Simulation summary

crystal & system & method & result \\
\hline
α-cristobalite SiO2(101) with 4.9 single silanols per nm² & surface O atom (bonded to H and Si, and to Al of the adsorbate; donating an H bond to O; 0.1 Å below the adsorbate-free surface's top heavy atom) beside intact adsorbed AlCl3, coverage 0.61 per nm² & r²SCAN+rVV10 & bond length O-H 0.99 Å; bond length O-Si 1.70 Å; bond length O-Al (to the adsorbate) 1.87 Å; hydrogen-bond length from H to its acceptor (donated to O) 1.93 Å \\
surface-hydroxylated (0001) α-Al2O3 (areal density of bridging OH = 15.3 nm⁻²) & surface O atom (bonded to H and 2 Al, and to Al of the adsorbate; donating 2 H bonds to O; 0.2 Å above the adsorbate-free surface's top heavy atom) beside intact adsorbed AlMe3, surface coverage 0.73 nm⁻² & r²SCAN+rVV10 & bond length O-H 0.99 Å; shortest bond length O-Al 1.90 Å; longest bond length O-Al 2.17 Å; bond length O-Al (to the adsorbate) 1.93 Å; shortest hydrogen-bond length from H to its acceptor (donated to O) 2.03 Å \\
hydroxylated monoclinic HfO2(-111), with 2.3 terminal OH, 2.3 bridging OH and 2.3 H2O per nm² & surface O atom (bonded to H and Hf; accepting 2 H bonds from O; 0.3 Å below the surface's top heavy atom; one of 3 alike) & r²SCAN+rVV10 & bond length O-H 0.96 Å; bond length O-Hf 2.09 Å; shortest hydrogen-bond length from H to its acceptor (accepted from O) 1.64 Å \\